Calculated properties

compound	system	theory	Wiberg bond order between zinc and the coordinated carboxyl oxygen	smallest Wiberg bond order among the Zn–OH2 bonds	largest Zn–O(water) Wiberg bond index
aqueous [Zn(C2O4)(H2O)4]	octahedral, singlet, ligand bound by 2 carboxyl O; ligand, in any protonation state: oxalate	ωB97M-V/SMD//B3LYP-D4 with no outer waters	0.13	0.10	0.11